BiUTe (space group No. 139)
functional: r2SCAN+rVV10
formation enthalpy: -0.79 eV atom⁻¹

La₂YP₂ (space group No. 139)
functional: DFT (r2SCAN)
crystallographic density Dx: 4.68 g/cm3
cohesive energy: 5.15 eV atom⁻¹
electronic DOS g(EF): 0.76 per eV per atom

Na₆CuPd₂O₆ (space group No. 12)
functional: DFT (r2SCAN)
mean atomic volume: 13.3 Å³/atom

LiHg2InTe4 (space group I-42m)
functional: r2SCAN+rVV10
crystallographic density Dx: 6.38 g/cm3
formation energy ΔEcp relative to the most competing phases: 4 meV atom⁻¹
cohesive energy: 2.42 eV atom⁻¹